DFT results

1. amorphous InGaZnO4 cooled from the melt at 270 K/ps, Ga atom (bonded to 4 O; 3.41 Å from the defect) at an O vacancy holding one H (charge +1; as H on metal; the missing O was bonded to 1 In, 1 Ga and 1 Zn; nearest metals Ga at 2.0 Å, In at 2.1 Å, Zn at 2.7 Å, In at 3.1 Å and Ga at 3.4 Å): LAK on r2SCAN geometries (remark: such values missed their lab check; a learned potential made the glass) quadrupole coupling C_Q of ⁷¹Ga -13.2 MHz